DFT results

When the reaction Hf-O + HF → Hf-F + H-O of one molecule with one Hf-O bond in amorphous Hf2Si2O5N2 (at one 2.02 Å bond picked for a low transition state, with the attacked Hf bonded to 6 O, and the leaving O to 2 Hf at an angle of 104° to the bond, in the product) is calculated with r2SCAN+rVV10 (remark: a learned potential made the glass; other bonds change too; the molecule falls apart with no barrier; the attacked bond doesn't fully break), the Bader charge on the attacked Hf atom is 2.68 e, the leaving O Bader charge is -1.32 e, the Bader charge of the fluorine from the molecule is -0.76 e and the Bader effective charge of the H atom that undergoes transfer is 0.66 e.

When the reaction Hf-O + HBr → Hf-Br + H-O of one molecule with one Hf-O bond in amorphous HfO2 (at one 2.17 Å bond picked for a low transition state, with the attacked Hf bonded to 7 O, and the leaving O to 4 Hf at angles of 101°, 106° and 130° to the bond, in the product) is calculated with r2SCAN+rVV10 (remark: a learned potential made the glass; other bonds change too; the molecule splits at another bond first; the attacked bond doesn't fully break), the Bader charge on the attacked Hf atom is 2.64 e, the leaving O Bader charge is -1.34 e, the Bader charge of the bromine from the molecule is -0.65 e and the Bader effective charge of the H atom that undergoes transfer is 0.63 e.